Simulation summary

DFT (LDA) run on 8-formula-unit SrTiO₃ perovskite supercell with 1 Na substituted for Sr and 1 Nb for Ti, 1 SQS cell, stress = 0 (remark: not checked against measurements) finished: total energy minus the combined energy of 0.875 SrTiO₃ and 0.125 NaNbO₃, each in the perovskite structure = 32.0 meV per formula unit